Calculated properties

| compound | symmetry | method | magnetic moment [μ_B/atom] |
|---|---|---|---|
| BaHI | P4/nmm, No. 129 | HSE06+D3 | 0.0 |
| NbRh2NaO6 | C2/m, No. 12 | r2SCAN | 0.0 |
| Cu4HgTe4 | Immm | r²SCAN+rVV10 | 0.0 |
| Na4O3 | P2/m, No. 10 | r2SCAN | 0.0 |
| wolframite-type WMgO4 | P2/c, No. 13 | r²SCAN+U | 0.0 |
| Nb2BaO6 | P-31m, No. 162 | r2SCAN | 0.0 |
| PtBa2K2 | P-3m1, No. 164 | r2SCAN | 0.0 |
| AlWC2 | P-6m2, No. 187 | r2SCAN | 0.0 |
| Al18W2Sc2Th | Fd-3m, No. 227 | r2SCAN | 0.0 |
| BiO(HCO2) | P21/m | r2SCAN | 0.0 |
| SnMgCa | Pnma, No. 62 | r2SCAN | 0.0 |
| Nb2Ta2BaO6 | P4/mmm, No. 123 | r2SCAN | 0.0 |